Computed values

rVV10 predicts that ordered Sn0.5Ge0.5Se (space group Pmc2_1, orthorhombic) (uniaxial [100] strain of -1.5%) has a distance from Se to its farthest first-shell neighbor of 2.882 Å and a strain averaged over the two transverse directions of 0.641 %.
PBE+D3(BJ) predicts that Ti2SiTe6 (space group C2/m) (+2% biaxial strain in the (001) plane) has a distance from Ti to its farthest first-shell neighbor of 2.797 Å and a lattice strain Δd/d_0 of the (001) planes of -1.768 %.
GGA-PBE gives NbSiC2 (space group R3m, rhombohedral) (uniaxial [1-100] strain of +1.5%) a DOS near E_F (about ±0.2 eV) of 0.444 states/eV per atom and a mean Fermi velocity ⟨v_F⟩ of 3.471 10⁵ m/s.
LDA predicts that Ba3ZrTi2O9 (space group Pmm2) (remark: doubtful: it includes the strain energy of another functional's geometry) has a formation energy from the elements of -3.5 eV per atom.
GGA-PBE predicts that Co3Te4 (space group Fd-3m, cubic) ((001) in-plane biaxial strain of +2%) has a DOS near E_F (about ±0.4 eV) of 0.686 states/eV per atom, a maximum site-projected spin moment of 0.000 Bohr magnetons, an average in-plane stress (tensile positive) of 2.383 GPa and a spin polarization ratio near the Fermi energy of -7.50 %.
SCAN predicts that Pb2Rh2O5 (space group P4/mmm, tetragonal) has a net magnetization of 0.2 μB/atom.
LDA gives ScGe2InTe5 (space group P3m1, trigonal) (remark: doubtful) a DOS near E_F (about ±0.2 eV) of 0.149 states/eV per atom.
GGA-PBEsol predicts that Zn2Cd2O3S (space group P4/mmm, tetragonal) has a density of 6.816 g cm⁻³, a nearest-neighbor distance averaged over all atoms of 2.195 Å, a unit-cell parameter a of 3.336 Å, a c of 9.540 Å and a mean distance between the zinc site and the 6 closest atoms of 2.367 Å.
r²SCAN predicts that alpha-MoGe2 (uniaxial ε_[001] = +3%, ε_⊥ = 0) has a DOS near E_F (about ±0.4 eV) of 0.138 states/eV per atom, an energy difference ΔE with respect to the unstrained lattice of 14.77 meV per atom and a stress along the uniaxial loading direction (positive for tension) of 9.858 GPa.
GGA-PBEsol gives KLaTi2O6 (space group Pmm2) a formation energy from the elements of -3.2 eV per atom.
MACE-MPA-0 (machine-learned potential) predicts that CsAg3O2 (space group P-3m1, trigonal) has a mean atomic volume of 27 Å3/atom.
r²SCAN gives PdPt2NiSi4 (space group Pm, monoclinic) a DOS near E_F (about ±0.2 eV) of 0.260 states/eV per atom.
LDA gives MoCoNiCu (space group I-4m2, tetragonal) a DOS near E_F (about ±0.2 eV) of 0.804 states/eV per atom and a mean Fermi velocity ⟨v_F⟩ of 2.768 10⁵ m/s.
r²SCAN predicts that Ca2TiZrO6 (space group P4/mmm) (at 4 GPa) (remark: doubtful) has a directional harmonic mean hole mass ⟨1/m_h*⟩⁻¹ of 1.306 mₑ.
GW (G₀W₀@PBE) predicts that cubic SrF2 (space group Fm-3m, cubic) ((110) in-plane biaxial strain of +0.5%) has a calculated lowest direct band-gap energy E_dir of 10.29 eV.
GGA-PBEsol gives PdFe (space group P4/mmm, tetragonal) (cell parameters taken from NiFe) a longitudinal sound velocity v_l (polycrystalline) of 7.537 km s⁻¹, a transverse elastic wave velocity in the polycrystal of 3.757 km s⁻¹ and a Debye temperature Θ_D from the average sound velocity of 568.6 K.